Calculated properties

Compound	System	Theory	Remark	Result	measured
Si–LaScO₃ interface	-	r²SCAN with hybrid band edges	a learned potential made the glass; this method failed its lab check	electron tunneling barrier 1.762 eV; hole tunneling barrier 2.578 eV	the interface of Si with LaScO3 (amorphous): conduction band offset = 2 eV (LaScO3's edge is the higher, film, internal photoemission and photoconductivity), valence band offset = 2.5 eV (Si's edge is the higher, film, internal photoemission and photoconductivity)
Pt(111) on SnO2(110) (rutile structure)	-	r²SCAN+rVV10 with HSE06 band edges	-	electron barrier height 0.52 eV	-
BeTe (100)/SrBi₂Ta₂O₉ (100) heterojunction	-	r²SCAN+rVV10 with HSE06 band edges	-	Ev(film) - Ev(substrate) 2.57 eV; Ec(film) - Ec(substrate) 1.21 eV	-
1L InSe contacted by ZrSiS	-	r²SCAN+rVV10	-	unrelaxed work of separation W_sep 0.290 J/m^2; out-of-plane spacing between the 2D layer and the electrode 3.094 angstrom; work function Φ of the contact 4.828 eV; vacuum level (VL) shift due to the added sheet -0.052 eV	-
Sb-for-N substitution at the Pd/GaN interface, Pd(001) on GaN(0001)	1.42×10¹⁴ cm⁻²	r2SCAN	a lone dopant may differ; an idealized interface; this method failed its lab check on Si and Ge	ΔE (substituting for N in bulk GaN, relative to the main interface site) 5.58 eV; relative energy (N-site substitution in the 6th GaN atomic layer vs. main interfacial site) 5.46 eV; relative energy for N-site substitution in the fourth GaN atomic layer (main interface site = 0) 5.11 eV; relative defect energy of X_N in the interface, referred to the main interface site 0.00 eV; E_rel (N site, GaN atomic layer 2, main interface site = 0) 1.50 eV	-
Hf (0001) contact to ZnGa₂Se₄ (100)	-	r²SCAN+rVV10 with HSE06 band edges	this method failed a lab check: a barrier's change between two metals on one substrate	electron barrier height 1.20 eV; hole barrier height 1.23 eV	-
amorphous-SiO₂/mostly crystalline HfO₂ interface with an oxide layer of V and Ti in a 75:25 ratio	-	r2SCAN	a learned potential made the glass	Vth shift -0.222 V; thickness increase 3.410 angstrom; energy per cation with respect to the bulk crystalline oxide -0.128 eV	-
BP (110)/YPtSb (110) interface	-	r²SCAN+rVV10	-	work of separation 1.85 J/m^2; closest atomic contact across the interface 2.30 angstrom; interface dipole 1.45 eV	-
Na₂O (110) with a Ni (111) overlayer	-	r²SCAN+rVV10	-	vertical distance across the interface 2.32 angstrom	-
ferroelectric orthorhombic HfO₂ (100)/Ni (100) interface	-	r²SCAN+rVV10	this method missed its lab check	bulk static εr of the film material along the surface normal 18.5; bulk high-frequency dielectric constant of the film material along the film normal 4.67	-
MgAg (100) contact to GaSb (110)	-	r²SCAN+rVV10 with HSE06 band edges	this method failed a lab check: a barrier's change between two metals on one substrate	electron barrier height 0.55 eV; hole barrier height 0.06 eV	-
ZnWO₄ (010) with a La (111) overlayer	-	r²SCAN+rVV10 with HSE06 band edges	-	electron barrier height 0.15 eV	-
F-43m CdSe(110) on F-43m InP(110)	-	HSE06	this method missed its lab check	Ec(film) - Ec(substrate) -0.48 eV	-
anatase-structured TiO₂ (101) with an Os (0001) overlayer	-	r²SCAN+rVV10 with HSE06 band edges	-	electron barrier height 0.32 eV	-
P2/c GdTaO4(001) on R-3m CaCN2(01-12)	-	r²SCAN+rVV10 with HSE06 band edges	4f levels left out	Ev(film) - Ev(substrate) -2.34 eV; Ec(film) - Ec(substrate) -1.59 eV	-
Te (10-10)/Ga₄GeO₈ (001) heterojunction	-	r²SCAN+rVV10 with HSE06 band edges	-	Ev(film) - Ev(substrate) 3.98 eV; Ec(film) - Ec(substrate) 0.14 eV	-